The (111) facet of CaF2-type CoSi2 (12.3 Å film) was studied in PW91, where its mean density of states in a window of roughly ±0.2 eV centred on E_F equals 0.520 states/eV per atom.

Within PBE, IrAl3 intermetallic (Pm-3m, cubic) is found to have a mean density of states in a window of roughly ±0.2 eV centred on E_F of 0.267 states/eV per atom and a mean magnitude of the group velocity on the Fermi surface of 9.304 10⁵ m/s.

Within r2SCAN, simple cubic Ge is found to have a mean density of states in a window of roughly ±0.2 eV centred on E_F of 0.438 states/eV per atom and a mean magnitude of the group velocity on the Fermi surface of 14.68 10⁵ m/s.

A 2D form of 2H-TaS2 (2 layers) was studied in r2SCAN, where its mean density of states in a window of roughly ±0.2 eV centred on E_F equals 0.726 states/eV per atom.

Within PBE, the (001) facet of orthorhombic Co2P (6.5 Å film) is found to have a mean density of states in a window of roughly ±0.2 eV centred on E_F of 1.364 states/eV per atom.

The (0001) surface of ThCd3 (P63/mmc) (4.9 Å film) was studied in r2SCAN+SOC (remark: doubtful), where its mean density of states in a window of roughly ±0.2 eV centred on E_F equals 1.098 states/eV per atom.

nickel palladium germanide (NiPdGe2) (Pmn21, orthorhombic) was studied in LDA, where its mean density of states in a window of roughly ±0.2 eV centred on E_F equals 0.284 states/eV per atom.

The (010) facet of WMo3 intermetallic (Immm, orthorhombic) (8.9 Å film) was studied in PBE, where its mean density of states in a window of roughly ±0.2 eV centred on E_F equals 0.882 states/eV per atom.